With GGA-PBEsol, we obtain for C11b WSi₂ a lattice parameter along the a axis of 3.206 Å, a c-axis length of 7.828 Å, a volumetric mass density of 9.905 g/cc, a mean nearest-neighbour distance of 2.599 Å and a shortest interatomic contact of 2.593 Å. As measured, WSi2 (I4/mmm) has a = 3.212, c = 7.88 Å (tetragonal) and a density of 9870 kg/m³ (C11b).